Simulation summary

crystal	symmetry	theory	remark	ΔE_mix vs. Pm3̄m SrTiO₃ and Pm3̄m SrHfO₃ [meV atom⁻¹]
Sr₂HfTiO₆ (strontium hafnium titanium oxide)	Fm3̄m	GGA-PBE	doubtful: the cell and its end members may not have kept one structure	4.309